DFT results

| crystal | symmetry | method | density [g/cm³] | energy above competing phases [meV/atom] | states at Fermi level [per eV per atom] |
|---|---|---|---|---|---|
| Ba8Sr7NdBi8In8O48 | P1 | DFT-PBEsol | 7.38 | 8 | 0.04 |